Calculations on an Ag2Cu3(101) slab in P4/mmm (slab thickness = 8.3 Å) with r2SCAN yield a mean nearest-neighbour (NN) spacing of 2.530 Å, a slab thickness between the outermost nuclei of 7.574 Å and a shortest nearest-neighbor distance of 2.372 Å.